Simulation summary

- the reaction Mo((CH3)3CN)(N(CH3)2)2* → Mo(N(CH3)2)2* + (CH3)3CN* on Mo(110): rev-vdW-DF2 (remark: the saddle has no imaginary mode on a rigid slab) Mo-N distance in the transition state (breaking bond) 3.23 Å, net Bader charge on the adsorbate in the transition state -1.37 e, zero-point correction to the forward barrier -0.04 eV
- gas-phase dissociative ionization e⁻ + GaH(OMe) → GaH⁺ + OCH3 + 2 e⁻: CCSD(T)//ωB97X-D3(BJ) (remark: not checked against measurements) thermochemical threshold energy at 0 K 10.85 eV
- aqueous germanium–germanium bond oxidation in the GeF3–GeH3 cluster model of Ge with peracetic acid as the oxidant, multistep oxidation in 1 M etchant with 3 extra explicit solvent waters: PBE0-D3(BJ)/SMD//B3LYP-D4 (remark: this method missed its lab check; the change with temperature is unreliable; B3LYP-D4 and ωB97M-V disagree, so the saddle may be misplaced; ωB97M-V's barriers for Ge and SiGe are far above those from measured etch rates) log10 of the Eyring rate per bond in s⁻¹ (80 °C, 1 mol/L of etchant) 0.0
- amorphous In-Ga-Zn oxide (In:Ga:Zn = 2:1:2), In atom (with a share of the trapped electrons; neighbours O at 2.16, 2.20, 2.25, 2.27 and 2.28 Å; nearest metal Ga at 2.98 Å; 1.94 Å from the defect) at an O vacancy (charge 0; the missing O was bonded to 2 In and 2 Zn; nearest metals Zn at 1.6 Å, Zn at 1.7 Å, In at 1.9 Å, In at 2.6 Å and Ga at 3.4 Å): r²SCAN (remark: a learned potential made the glass) gain of s electrons in the atom's sphere (relative to the same atom without the defect) 0.04
- two-atom system of uncharged Cl and Hg in free space, state: lowest found, energy reference: free atoms: scalar-relativistic ωB97M-V (remark: not checked against measurements) interaction energy (2.2 Å apart) -1.011 eV
- pseudomorphic W on TiN(111), with a full layer of O in the places of the next N: r2SCAN+rVV10 lower principal misfit strain (positive if stretched) (against its own bcc (110)) -5.5 %, higher principal misfit strain (positive if stretched) (against its own bcc (110)) 15.7 %, biaxial misfit strain (positive if stretched) (against fcc (111) at the same volume per atom) 6.0 %
- beta-NbPd3 [Pmmn], r2SCAN structure, axes c < a < b: r2SCAN+SOC product ρλ of resistivity and mean free path (constant mean free path, along a) 9.82 ×10⁻¹⁶ Ω m², product ρλ of resistivity and mean free path (constant mean free path, along b) 61.2 ×10⁻¹⁶ Ω m², product ρλ of resistivity and mean free path (constant mean free path, along c) 33.3 ×10⁻¹⁶ Ω m², product ρλ of resistivity and mean free path (constant mean free path, from the conductivity's mean over directions) 20.3 ×10⁻¹⁶ Ω m²
- gas-phase dissociation InHMeCl → InMeCl + H: ωB97M-V//ωB97X-D3(BJ) (remark: not checked against measurements) bond dissociation energy at 0 K 2.93 eV
- 4H-silicon carbide [P63mc, no. 186], substitutional Ga on the Si site adjacent to a vacancy on the C sublattice, at the h site of Si and the k site of C, spin moment 0 μB in charge state +1 and 1 μB in charge state 0: r²SCAN (remark: from an extrapolated curve; such barriers missed their lab check, and real ones can be far lower) classical capture barrier from the configuration-coordinate curves (electron capture at charge +1) 0.18 eV
- the reaction C2H2* → 2 CH* on Hf/N-terminated HfN(100): harmonic transition-state theory on r2SCAN+rVV10//rev-vdW-DF2 (remark: the same calculation in rev-vdW-DF2 missed its lab check on barriers; the program warned about an electronic state) log10 of the forward rate constant in s⁻¹ (200 °C) -14.8, log10 of the forward rate constant in s⁻¹ (300 °C) -10.0, log10 of the forward rate constant in s⁻¹ (400 °C) -6.6, log10 of the backward rate constant in s⁻¹ (300 °C, per site at unit coverages) 3.5, log10 of the reaction probability per collision from the gas (300 °C) -6.8
- CH3N(CH)CHCHNCH3* fragmentation step giving CH3NCHCH* + CH3NCH* on a CoSi(100) slab with an Co/Si mixed termination: rev-vdW-DF2 (remark: this method missed its lab check) activation barrier from the adsorbed reactant 1.10 eV
- gas-phase DEA channel Ge(SiH3)4 + e⁻ → Ge(SiH3)3 + SiH3⁻: ωB97M-V//ωB97X-D3(BJ) (remark: not checked against measurements) thermochemical threshold energy at 0 K 1.54 eV
- indium gallium oxide (amorphous, 3 In per 1 Ga), Ga atom (bonded to 4 O; 3.47 Å from the defect) at an O vacancy (charge 0; the missing O was bonded to 3 In and 1 Ga; nearest metals Ga at 1.5 Å, In at 1.8 Å, In at 2.4 Å, In at 3.3 Å and Ga at 3.3 Å): LAK on r2SCAN geometries (remark: such values missed their lab check; a learned potential made the glass) quadrupole coupling C_Q of ⁷¹Ga 20.7 MHz
- polar orthorhombic (Pca21) HfO2 with Si on 6.25% of the cation sites, Hf30Si2O64 SQS (one configuration), (111) film strained biaxially by -1%, collective polarization reversal, o-t-o path: HSE06 on r2SCAN+rVV10 geometries (remark: not checked against measurements; the tetragonal structure is distorted) switching barrier 23.3 meV per formula unit
- amorphous Al2O3 with 7.2 OH per nm², band of the bend of OH bonded to two Al (the 4th highest in wavenumber of 6 such; one mode per cell), 1.1 nm² cell: PBEsol (remark: not checked against measurements; one small patch, and a learned potential made the glass) infrared intensity (per cell, field normal to the surface) 37 km/mol
- indium zinc oxide (amorphous, 1 In per 1 Zn), O atom (bonded to 3 In and 1 Zn; 3.03 Å from the defect) at interstitial H (charge -1; as a hydroxyl; nearest metals In at 2.3 Å, In at 2.7 Å, Zn at 2.8 Å, In at 2.8 Å and Zn at 3.0 Å): LAK on r2SCAN geometries (remark: such values missed their lab check; a learned potential made the glass; it may ionize in a larger cell; metals trap two of the electrons, and in HSE06 such forms are almost never as stable as charge +1; includes a lasting rearrangement of the glass) quadrupole coupling C_Q of ¹⁷O -1.92 MHz
- the gas-phase dissociative ionization e⁻ + Ir(O)H2 → Ir(O)H⁺ + H + 2 e⁻: r2SCAN-D4//ωB97X-D3(BJ) (remark: not checked against measurements) thermochemical threshold energy at 0 K 12.28 eV
- AbA/BcB/AbA/BaB/AbA-stacked 5-layer WS2, stacking listed bottom to top, anions in uppercase: rev-vdW-DF2 with spin-orbit coupling (remark: not checked against measurements) mean electrostatic potential at layer 2's atoms minus layer 1's (from the bottom) -50.7 mV, mean electrostatic potential at layer 3's atoms minus layer 2's (from the bottom) 59.0 mV, mean electrostatic potential at layer 4's atoms minus layer 3's (from the bottom) -0.3 mV, mean electrostatic potential at layer 5's atoms minus layer 4's (from the bottom) -8.1 mV
- m-hafnium oxide, substitutional Ti on the Hf site adjacent to a vacancy on the O sublattice, charge 0, spin 1, on the O site with 3 Hf at a mean 2.08 Å, about C1 symmetry, nucleus: O with 4 Hf at 2.10 to 2.30 Å, 6.01 Å from the atom with the most spin: HSE06 net p spin on the atom (in its PAW sphere) 0.005 electrons
- densified amorphous SiO2, one H2O molecule, at one cell's bottleneck, in a ring of 10 Si and 10 O atoms, centred 1.53 Å from the nearest atom of the undisturbed glass, closest contact H to O 1.48 Å, at the transition state: r2SCAN+rVV10 (remark: the glass is a bond-switching model; a lower path may be missing) harmonic wavenumber of the guest with the glass held still (highest mode) 3710 cm-1, harmonic wavenumber of the guest with the glass held still (2nd highest mode) 2960 cm-1, harmonic wavenumber of the guest with the glass held still (3rd highest mode) 1580 cm-1, harmonic wavenumber of the guest with the glass held still (4th highest mode) 1060 cm-1, harmonic wavenumber of the guest with the glass held still (5th highest mode) 800 cm-1, harmonic wavenumber of the guest with the glass held still (6th highest mode) 600 cm-1
- Ru (ruthenium) [Fm-3m, no. 225], Al solute atom at an Ru lattice site, coherent TB on (111),: r²SCAN (remark: not checked against measurements; the reference site may not be converged) segregation energy (on the site nearest the fault plane, negative if bound) 0.074 eV, segregation energy (on the lowest site near the fault, negative if bound) -0.070 eV
- Ti_Ni substitutional defect at the (110) twin boundary in MnP-type NiSi, most energetically favourable site, 1 impurity atom per 0.68 nm²: r²SCAN shortest Ti-Si distance from the solute 2.42 Å, shortest Ti-Ni distance from the solute 2.52 Å, Bader charge of the Ti solute 1.28 e, Voronoi volume of the Ti solute 12.8 Å³
- LaF3 (0001), reaction La* + F* + Al(CH3)3(g) → La(CH3)* + AlF(CH3)2(g) at a top La atom (originally bonded to 9 F), 1.33 nm^2 surface supercell: HSE06-D3(BJ)//r2SCAN+rVV10 (remark: not checked against measurements) reaction energy of the ligand's uptake 0.84 eV
- Si(100)-(2×1), with one H on each dimer atom, etch step (*Si)2(*SiH)SiF + H2O(g) → (*Si)2SiF(OH) + *SiH2 (H2O breaking the Si-Si dimer bond), 1.18 nm² cell: r2SCAN+rVV10 (remark: this method missed its lab check on barriers) activation barrier (from the adsorbed state) 1.09 eV, transition-state energy (relative to the separated reactants) 0.80 eV, reverse barrier 1.95 eV, overall barrier (largest rise from any state to a later one) 1.09 eV
- CHOH(ads) → HCO(ads) + H(ads) on Si-terminated PtSi(011) (axes b < a < c): harmonic transition-state theory on rev-vdW-DF2 (remark: this method missed its lab check on barriers) log10 of the forward rate constant in s⁻¹ (200 °C) 9.9, log10 of the forward rate constant in s⁻¹ (300 °C) 10.4, log10 of the forward rate constant in s⁻¹ (400 °C) 10.7, log10 of the backward rate constant in s⁻¹ (300 °C, per site at unit coverages) 4.2
- gaseous trimethyl(methylcyclopentadienyl)platinum (Pt(MeCp)Me3), C atom (bonded to 3 H and Pt; one of 3 alike), molecule in vacuo: HSE06 ΔSCF on r2SCAN+rVV10 geometries (remark: its lab check passed, but lacked some of these elements) core-level C 1s binding energy (from the vacuum level, calibrated to one measured line) 289.29 eV, core-level C 1s binding-energy shift (relative to C bonded to 4 H in gaseous CH4) -1.55 eV
- step NbCl5* + H* → NbCl4* + HCl* on NbSi2(10-12) with Si termination: optB88-vdW//rev-vdW-DF2 (remark: the same calculation in rev-vdW-DF2 missed its lab check; a lower path, on which other bonds change too, may exist) activation barrier from the separately adsorbed reactants 2.07 eV
- reaction Ti(N(CH3)2)2* → Ti(CH3NCH2)(N(CH3)2)* + H* on Si-terminated TiSi(210) (axes b < c < a): optB88-vdW//rev-vdW-DF2 (remark: the same calculation in rev-vdW-DF2 missed its lab check; the barrier may be too low, as DFT didn't follow the whole path) activation barrier from the adsorbed reactant 0.69 eV
- AlH(CH3)Cl on the Al/Co-terminated (110) surface of CoAl: rev-vdW-DF2 (remark: some starts fell apart, so it may be short-lived) shortest bond from adsorbate Al to surface Co 2.45 Å, shortest bond from adsorbate Al to surface Al 2.78 Å, shortest bond from adsorbate Cl to surface Al 2.54 Å, shortest bond from adsorbate H to surface Co 1.53 Å, Al-C bond length within the adsorbate 1.96 Å, C-H bond length within the adsorbate 1.10 Å
- fcc Cu symmetric tilt Σ5 (310)/[001] GB with Au solute, solute coverage of one atom per 0.81 nm²: r²SCAN (remark: only its sign was checked against measurements) Rice-Wang change in the work of separation per solute atom (negative if embrittling) (solute at its most stable site on either fracture surface) 0.03 eV, change in the work of separation per area (solute at its most stable site on either fracture surface) 0.01 J/m²
- two-atom system of uncharged B and Ba in free space, lowest-energy state found, separate α and β spatial orbitals: scalar-relativistic r2SCAN net number of unpaired spins (0.15 Å apart) 1, net number of unpaired spins (0.2 Å apart) 1, net number of unpaired spins (0.25 Å apart) 1, net number of unpaired spins (0.3 Å apart) 1, net number of unpaired spins (0.35 Å apart) 1, net number of unpaired spins (0.4 Å apart) 1
- gaseous HfOCl2⁺, doublet, cation of: dichlorooxohafnium: ωB97X-D3(BJ) Hirshfeld charge on the Hf atom 1.17 e, Hirshfeld charge on the O atom -0.14 e, Hirshfeld charge on each Cl atom -0.02 e, Hirshfeld spin population on the Hf atom 0.03, Hirshfeld spin population on the O atom 0.91, Hirshfeld spin population on each Cl atom 0.03